First-principles data

tetragonal Sn4CuPd3Ca2 in P-4m2 was studied in r2SCAN meta-GGA, where its average atomic basin volume of calcium from Bader analysis equals 15.2 Å³, its average atomic basin volume of palladium from Bader analysis equals 24.5 Å³, its average atomic basin volume of copper from Bader analysis equals 17.9 Å³ and its average atomic basin volume of tin from Bader analysis equals 24.6 Å³. orthorhombic CdV2O10P2 in Fdd2 was studied in r²SCAN+U, where its average atomic basin volume of cadmium from Bader analysis equals 14.8 Å³, its average atomic basin volume of vanadium from Bader analysis equals 7.2 Å³, its average atomic basin volume of phosphorus from Bader analysis equals 2.7 Å³ and its average atomic basin volume of oxygen from Bader analysis equals 13.0 Å³.